When orthorhombic TiHfO4 (Pmmn) is calculated with optB88-vdW, the directionally averaged hole effective mass (harmonic mean) is 1.179 m_0.